crystal, symmetry, system, functional, remark, formation energy [eV per atom]
Sr2Mn4SiGe3, Amm2, -, DFT-PBEsol, doubtful: it relaxed to a cell whose proportions differ from the given one's by over 8%, -0.32
Li2Si3GeAs6, P1, -, DFT (LDA), doubtful: it includes the strain energy of another functional's geometry, -0.16
NRhZr₃, "Cmcm, No. 63", -, r²SCAN+SOC, doubtful: it includes the strain energy of another functional's geometry, -1.20
C₂TiW, "P31m, No. 157", -, hybrid DFT (HSE06), doubtful: it includes the strain energy of another functional's geometry, 0.01
BiIn₂SbTe₆, "Pm, No. 6", "two-dimensional crystal, 1 layer", MACE-MPA-0 (machine-learned potential), doubtful: it includes the strain energy of another functional's geometry, -0.23
Ti4Fe, I4/m, -, OFR2, doubtful: it includes the strain energy of another functional's geometry, -0.14
Al₂Au₂Zr, "P4/nmm, No. 129", -, DFT (r2SCAN), -, -0.55
GeScTe₃, "P2₁/m, No. 11", "two-dimensional crystal, 1 layer", r²SCAN+rVV10, -, -0.63